DFT results

According to GFN1-xTB (tight binding), GeSi2 in P-3m1 has a shear modulus (Hill average) of 41.36 GPa, a Young's modulus (Hill average) of 105.7 GPa, an elastic constant C11 of 141.2 GPa, an elastic constant C12 of 52.19 GPa, an elastic constant C13 of 44.38 GPa and an elastic constant C33 of 147.0 GPa.

At the PBEsol level, MoCoSi in F-43m ((001) in-plane biaxial strain of -2%) shows a magnetic moment of 0.16 μB per atom.